DFT results

formula  space group  functional  formation energy [eV/atom]
Pd2Au8InSn intermetallic  P-1  DFT-r2SCAN  -0.1
Zr6SnGeSi2  Amm2  DFT-PBEsol  -0.8